First-principles data

hexagonal YInO3 (space group #185) by DFT (r2SCAN) -> lattice thermal conductivity in r2SCAN at 300 K in the best direction 13.32 W/(m K)
CaYO(BO3) (space group #62) by DFT (r2SCAN) -> energy of formation -3.38 eV/atom
NaTiHAs2O8 (space group #7), temperature: 300 by Boltzmann equation in PET-MAD, on a structure that the potential relaxed and DFT didn't -> mean lattice thermal conductivity at 300 K by the Boltzmann equation in a learned potential 1.90 W/(m K), lattice thermal conductivity in its best direction at 300 K by the Boltzmann equation in a learned potential 2.66 W/(m K), lattice thermal conductivity in its worst direction at 300 K by the Boltzmann equation in a learned potential 1.43 W/(m K), ratio of the best direction's lattice thermal conductivity to the worst's at 300 K by the Boltzmann equation in a learned potential 1.86, mean lattice thermal conductivity with one isotope of each element at 300 K by the Boltzmann equation in a learned potential 1.91 W/(m K), mean width of the phonons, as a share of their frequency, at 300 K by the Boltzmann equation in a learned potential 4.10 %
CaWO4 (space group #88) by phonons at Γ and the response to a field (r²SCAN+U) -> static permittivity, as AMSET was given it 10.5, polar phonon's effective energy 56 meV
Cd3BeS4 (space group #121) by a model fitted to full electron-phonon transport (PBEsol, on bands fitted to HSE06's) -> peak power factor with electrons 3.9 μW/(cm K²)
Sr3Ag11 (space group Immm) by DFT (PBEsol) -> energy of formation -0.18 eV/atom
PdTiF6 (space group #148) by DFT (r2SCAN) -> bulk modulus 21 GPa
Mg2InPN4 (space group Pmn21) by hybrid DFT (HSE06) -> net moment 0.00 μB/atom
Cu3AsS4 (space group #215) by DFT (r2SCAN) -> energy of formation -0.27 eV/atom; vs observed: Cu3AsS4 (enargite, Pmn21): formation enthalpy = -179 kJ/mol (298.15 K)
Ta7Mo (space group #123) by r²SCAN+rVV10 -> energy of formation -0.05 eV/atom
KTaB2O6 (space group Pmn21) by DFT (r2SCAN) -> density 4.16 g/cm³, energy above competing phases 13 meV/atom, cohesive energy 6.59 eV/atom
ZnBeSe2 (space group #115), (112) surface by DFT (r2SCAN) -> ionization energy 6.07 eV
Y4P3 (space group R-3m) by optB86b-vdW -> volume 24.6 Å³/atom
BaZnO2 (space group #152) by r²SCAN0 -> computed least direct gap 5.02 eV, density 5.87 g/cm³, energy above competing phases -12 meV/atom
Ho3Sc2S7 (space group Cm) by DFT (r2SCAN) -> bulk modulus 89 GPa
Y3Pd2 (space group #148), (11-20) surface by DFT (LDA) -> work function 3.15 eV
Ra2CrNbO6 (space group #194) by r²SCAN+U -> shear modulus 88 GPa, Young's modulus 219 GPa
MgCdSe2 (space group Pna21), temperature: 600, bands: hse06, carriers: electrons, doping: 19 by strained cells' stresses (r²SCAN+rVV10) -> longitudinal modulus, as AMSET was given it 72 GPa
Ca5Nb4O15 (space group #165), (0001) surface by DFT (r2SCAN) -> surface energy 0.88 J/m2
CaGa2P2 (space group P63/mmc) by PBEsol, with HSE06's band energies -> acoustic phonons' share of the electrons' resistance, to the nearest 5% 10 %, momentum relaxation time of electrons 33 fs, electron mobility from full matrix elements, along the best axis 250 cm²/(V s), size of the Seebeck coefficient with 10¹⁸ electrons per cm³, by that model 480 μV/K, electrons' density-of-states mass on HSE06's bands 1.44 mₑ, acoustic phonons' share of the holes' resistance, to the nearest 5% 0.00 %
Ca2MnIr3 (space group #166) by DFT (r2SCAN) -> gain of a non-collinear order over the lowest collinear one 0.0 meV per magnetic atom, gain of a non-collinear order with the crystal held 8.0 meV per magnetic atom, gain of a non-coplanar order over the lowest flat or collinear one 0.0 meV per magnetic atom, gain of the lowest order found, collinear or not, over the try's own 0.0 meV per magnetic atom, net moment per magnetic atom with spins free to turn 0.00 μB, magnetisation with spins free to turn 0.00 T
CsPO3 (space group #14) by r²SCAN+rVV10 -> computed band gap 6.14 eV
Ba3MgRu2O9 (space group P63/mmc), double counting: following, bands: r2scan, kelvin: 600, wavelength: 633 by r²SCAN+DMFT at 600 K with a U on the anions, paramagnetic, at long wavelengths -> long-wave refractive index by DMFT 2.40
GaAlN2 (space group #156) by DFT (r2SCAN) -> computed least direct gap 3.38 eV